First-principles data

At the r²SCAN level, FeCoP2 in Pmn21 shows a resistivity–mean free path product of 21.3 10⁻¹⁶ Ω m², a resistivity–mean free path product along the most favorable axis of 12.7 10⁻¹⁶ Ω m², a product of bulk resistivity and mean free path along the least favourable axis of 39.7 10⁻¹⁶ Ω m² and a spin polarization of the current (negative for minority spin) of 0.00 %.
According to r²SCAN+D4, PbBi3 in R-3m has a resistivity–mean free path product of 31.0 10⁻¹⁶ Ω m², a resistivity–mean free path product along the most favorable axis of 29.0 10⁻¹⁶ Ω m², a product of bulk resistivity and mean free path along the least favourable axis of 36.1 10⁻¹⁶ Ω m² and a spin polarization of the current (negative for minority spin) of 0.00 %.
At the PBEsol level, Ti2W3Mo5Re4 in P4/mmm shows a resistivity–mean free path product of 11.0 10⁻¹⁶ Ω m², a resistivity–mean free path product along the most favorable axis of 9.7 10⁻¹⁶ Ω m², a product of bulk resistivity and mean free path along the least favourable axis of 14.8 10⁻¹⁶ Ω m² and a spin polarization of the current (negative for minority spin) of 0.00 %.
According to r²SCAN, LaNi2As2 in I4/mmm has a resistivity–mean free path product of 13.9 10⁻¹⁶ Ω m², a resistivity–mean free path product along the most favorable axis of 12.2 10⁻¹⁶ Ω m², a product of bulk resistivity and mean free path along the least favourable axis of 14.9 10⁻¹⁶ Ω m² and a spin polarization of the current (negative for minority spin) of 0.00 %.
At the r²SCAN+rVV10 level, Ca2LaY5Te8 in P4/mmm shows a resistivity–mean free path product of 17.4 10⁻¹⁶ Ω m², a resistivity–mean free path product along the most favorable axis of 16.3 10⁻¹⁶ Ω m², a product of bulk resistivity and mean free path along the least favourable axis of 20.5 10⁻¹⁶ Ω m² and a spin polarization of the current (negative for minority spin) of 0.00 %.
According to r²SCAN, Ga3Al4 in R-3m has a resistivity–mean free path product of 7.4 10⁻¹⁶ Ω m², a resistivity–mean free path product along the most favorable axis of 6.9 10⁻¹⁶ Ω m², a product of bulk resistivity and mean free path along the least favourable axis of 8.6 10⁻¹⁶ Ω m² and a spin polarization of the current (negative for minority spin) of 0.00 %.